Ag on Ni's site in amorphous Ni60Nb40, mean over sites; r2SCAN (remark: a learned potential made the glass); Bader effective charge of Ag, positive for electron loss: -0.70 e; QTAIM atomic volume of Ag: 17.1 Å³; m_Ag: 0 μ_B; d_min(Ag–X), X = any neighbouring atom: 2.48 angstrom
amorphous Al2O3 on amorphous InGa3Zn2O8, Al on Ga's site (charge 0; 2.1 Å into the amorphous InGa3Zn2O8 from the interface; nearest its centre are Al at 0.0 Å, O at 1.8 Å and O at 1.8 Å) in a stack; PBEsol on HSE06 geometries (remark: atoms' shifts narrowly missed their lab check; one small model of the interface); mean defect-induced chemical shift of the oxygen 1s binding energy (initial state, 2 atoms at 3.7 Å from the defect centre): 0.01 eV
amorphous SiO2 with 4.1 OH groups/nm², surface O atom (bonded to Si, and to V of the adsorbate; accepting an H bond from O; 0.6 Å below the adsorbate-free surface's top heavy atom; one of 2 alike) beside the adsorbed product of the step O-H* + O-VO(OiPr)2* → (O)2VO(OiPr)* + iPrOH (earlier: VO(OiPr)3 binds at O-H and loses OiPr as iPrOH), surface concentration Γ = 0.69 nm⁻²; r2SCAN ΔSCF on r2SCAN+rVV10 geometries (remark: its lab check passed, but had no case like this; one small patch, and a learned potential made the glass; the surface is metastable, as it has a lower form; the product may have lower forms); EB(O 1s) (adsorbate-free surface E_vac = 0, calibrated to one experimental line): 537.65 eV; O 1s chemical shift referenced to the substrate's own O 1s line: -0.56 eV; ΔBE_initial(O 1s) vs. substrate peak: 0.18 eV; core-hole screening contribution to the O 1s BE shift relative to the substrate signal: -0.74 eV
m-zirconia, substitutional silver impurity at the zirconium site, charge 0, spin 1/2, about C1 symmetry, nucleus: Zr with 7 O at 2.08 to 2.18 Å, 2.08 Å from the atom with the most spin; HSE06 (remark: a lower, rearranged state exists; the isotropic part lacks core polarization); axial hyperfine parameter b of ⁹¹Zr (defined by A∥ = a + 2b): -0.49 MHz
magnesium oxide (MgO), substitutional boron impurity at the magnesium site next to a substitutional titanium impurity at the magnesium site, charge +1, spin 1, about C1 symmetry, nucleus: Mg with 5 O at 2.01 to 2.10 Å, 3.05 Å from the atom with the most spin; r2SCAN on HSE06 geometries (remark: the isotropic part lacks core polarization); isotropic HFCC of magnesium-25: -1.33 MHz; anisotropic ²⁵Mg hyperfine coupling constant b (A∥ = a + 2b): -0.33 MHz
zinc-blende GaSb (F-43m), vanadium (V, which isn't a vacancy) on Ga's site, net spin 2 μB at charge 0 and 3 μB at charge -1; HSE06 (remark: from an extrapolated curve; such barriers missed their lab check, and real ones can be far lower); classical electron-capture energy barrier from the crossing of the configuration-coordinate curves, initial charge 0: 0.03 eV
amorphous phase of SnO2, one H2 molecule; PBE0-D3(BJ) on r2SCAN+rVV10 geometries (remark: not checked against measurements; a learned potential made the glass; for the intact gas, which may also react with the glass; in some cells a lower path may be missing); energy barrier for permeation from the gas phase to the highest saddle point on the most favourable path through the glass, median across 5 simulation cells: 1.93 eV; median diffusion barrier over 5 cells (highest point on the lowest-barrier path through the glass, relative to the lowest-energy site): 1.79 eV
4H-SiC (P63mc), Al on Si's site next to C on Si's site, in its lowest form at each charge; r2SCAN (remark: not checked against measurements); lowest eigenvalue of the elastic dipole tensor in charge state 0 (positive for lattice expansion): -13.6 eV; middle principal value of the elastic dipole tensor Pij at q = 0 (positive = expands the crystal): -7.5 eV; largest principal value of the elastic dipole tensor in charge state 0 (positive for lattice expansion): -5.6 eV
amorphous multicomponent oxide with In, Ga and Zn cations in a mole ratio of 1:4:1, Ga atom (neighbours O at 1.85, 1.87, 1.90 and 1.90 Å; nearest metal Ga at 3.08 Å), melt-quench model no. 5, without defects; HSE06 ΔSCF on r2SCAN geometries (remark: not checked against measurements; a learned potential made the glass); Ga 2p core-level binding energy shift relative to the Ga average in the defect-free film: 0.28 eV
indium phosphide (InP), substitutional arsenic impurity at the indium site, charge +1, spin 1/2, about Td symmetry, nucleus: In with 4 P at 2.55 to 2.56 Å, 4.93 Å from the atom with the most spin, mean of 6 alike; r2SCAN on HSE06 geometries; Voronoi atomic spin population ρ: 0.000 electrons
bare monoclinic HfO2(-111), Al atom (bonded to O and 2 C, and to O of the surface) of intact adsorbed AlMe2(OiPr), coverage 0.76 per nm²; r2SCAN ΔSCF on r2SCAN+rVV10 geometries (remark: not checked against measurements); Al 2p3/2 core-level binding energy shift ΔEB referenced to Al bonded to O and 2 C in the free Al(CH3)2(OiPr) molecule: -1.17 eV; initial-state part of the Al 2p3/2 shift (relative to Al bonded to O and 2 C in gaseous AlMe2(OiPr)): 0.14 eV; final-state part of the Al 2p3/2 core-level shift relative to Al bonded to O and 2 C in gas-phase AlMe2(OiPr): -1.31 eV
a shorted capacitor of wurtzite Zn0.67Mg0.33O (0001) between N-ended VN(111) electrodes, 8 cation planes thick, ordered alloy with zigzag chains of the rarer cation, rock-salt VN strained to fit the film, abrupt single-domain model; r2SCAN+rVV10 (remark: the same calculation in HSE06 missed its lab check; an electrode reconstructed); electron SBH at the interface on the tail side of the polarization vector: 0.34 eV; electron SBH at the interface on the head side of the polarization vector: 0.84 eV; p-type SBH (polarization away from the interface): 1.80 eV; p-type Schottky barrier with polarisation pointing towards the interface: 1.31 eV
cubic Y2O3 (Ia-3), F on O's site next to F on O's site, charge +1, spin 1/2, about C1 symmetry, nucleus: O with 4 Y at 2.22 to 2.33 Å, 4.23 Å from the atom with the most spin; r2SCAN on HSE06 geometries (remark: this charge is never the stable one; in a test radical the isotropic part was over 25% off the all-electron value); a_iso(¹⁷O): -13.3 MHz; anisotropic ¹⁷O hyperfine coupling constant b (A∥ = a + 2b): -2.50 MHz
short-circuited TiN(111)/Hf0.5Zr0.5O2(001)/TiN(111) capacitor with a polar Pca2_1 film and N-terminated electrodes, 8 cation planes thick, ordered alloy, rock-salt TiN strained to fit the film, abrupt single-domain model, polarization counted from cubic fluorite, with 1 O added for each outermost cation at its top interface, polarized toward the top interface, planes counted from the interface that the polarization points away from; r2SCAN+rVV10 (remark: not checked against measurements; an electrode reconstructed); Fermi-level density of states of cation layer 1: 0.00033 per eV per cation; Fermi-level density of states of cation layer 2: 1.9e-05 per eV per cation; Fermi-level density of states of cation layer 3: 1.2e-06 per eV per cation; Fermi-level density of states of cation layer 4: 1.1e-07 per eV per cation; Fermi-level density of states of cation layer 5: 2.3e-07 per eV per cation; Fermi-level density of states of cation layer 6: 2.8e-06 per eV per cation
C2H4 adsorbed on Al/Cu-terminated θ-CuAl2 (101) slab; r2SCAN+rVV10//rev-vdW-DF2 (remark: the same calculation in rev-vdW-DF2 missed its lab check); Ead (negative = bound): -0.61 eV; formation energy (reference species: CH4(g), H2(g)): 2.01 eV
transition state of the gas-phase protolysis Ni(CH2CHCH2)Cp + PH3 → Ni(CH2CHCH2)(PH2) + CpH, on the singlet surface; ωB97X-D3(BJ); imaginary frequency ν‡ (absolute value): 1162 cm-1; C–P bond length (additional bond between the reactants): 2.92 angstrom; order of the additional carbon-phosphorus bond between the two reacting species from Mayer analysis: 0.15; sum of Hirshfeld atomic charges Σq over the fragment from reactant 1: -0.04 e